Calculated properties

1. trigonal BiPdSbO6 (P-31c), CB electrons: HSE06+SOC highest power factor over relaxation time (300 K) 28 ×10¹⁰ W/(m K² s), highest power factor over relaxation time (600 K) 40 ×10¹⁰ W/(m K² s), highest power factor over relaxation time (900 K) 45 ×10¹⁰ W/(m K² s)